Calculated properties

| compound | symmetry | case | theory | E_surf [J/m2] |
|---|---|---|---|---|
| TiNi2Si6 | P-3m1 | (10-10) surface, 6.4 Å film | DFT-r2SCAN | 1.59 |